crystal; case; theory; remark; result
clean β-Si3N4(0001) slab; band of the wag of CH2 bonded to C and N (2 modes per cell) at the reacting site after the step Hf(NEtMe)4 → Hf(NEtMe)3* + NEtMe*, computational cell 1.5 nm² in area; DFT-PBEsol; "not checked against measurements; the product may have lower forms; rough, from few k-points"; infrared intensity (per cell, summed over both in-plane directions) 11 km/mol
H-terminated Si(111) (one H per surface Si atom); band of the Si-H stretch of SiH bonded to three Si (4 modes per cell) at the reacting site before the step Si-H* + MoO2Cl2 → Si-MoO2Cl* + HCl, computational cell 1.2 nm² in area; DFT-PBEsol; "not checked against measurements; rough, from few k-points"; infrared intensity (per cell, summed over both in-plane directions) 0.0 km/mol
hydroxyl-terminated α-Al2O3(0001) (15.3 μ-OH/nm²); "band of the bend of OH bonded to two Al (the lower in wavenumber of 2 such; 2 modes per cell) at the reacting site before the step O-H* + SiH2Cl2 → O-SiH2Cl* + HCl, computational cell 1.4 nm² in area"; r2SCAN+rVV10; "not checked against measurements; less sure, as it couples to atoms that were held"; infrared intensity (per cell, field normal to the surface) 7.4 km/mol
(101) surface of α-cristobalite SiO2 with 4.9 Q³ silanols/nm²; "band of the O-H stretch of OH bonded to Hf (the lower in wavenumber of 2 such; one mode per cell) at the reacting site after the step Hf-O-H* + SiCl4 → Hf-O-SiCl3* + HCl (earlier: HfCl4 binds at O-H and loses Cl as HCl, then H2O replaces the grafted group's Cl with OH, releasing HCl (three times)), computational cell 1.6 nm² in area"; DFT-PBEsol; "not checked against measurements; a dipole slope is far from the other methods'; the product may have lower forms"; infrared intensity (per cell, field normal to the surface) 20 km/mol